Simulation summary

tetragonal Rb₃BiO₄ (P4̄2₁c) was studied in PBE, where its density equals 4.55 g/cm³, its energy above competing phases equals 31 meV/atom and its cohesive energy equals 3.39 eV/atom.